* CaHF in F-43m, No. 216: PBEsol lattice constant a 5.398 Å
* Fe3Ni4 in C2/m, No. 12: PBE lattice constant a 10.79 Å, lattice constant b 2.527 Å, lattice constant c 6.186 Å, density 8.446 g/cm³, mean distance to the nearest neighbour 2.485 Å, β of the conventional cell 110.3 °